free-standing (110) slab of monoclinic (P21/c) Hf₀.₅Zr₀.₅O₂ with 8 cation layers, cations ordered in alternating Hf and Zr planes, 3 NH₃ per surface, in-plane cell area 38 Å² by r2SCAN on r2SCAN+rVV10 geometries (remark: not checked against measurements; some molecules are loosely bound and turn easily; sensitive to the arrangement of H) → magnitude of the vacuum-level offset between the two faces 0.05 eV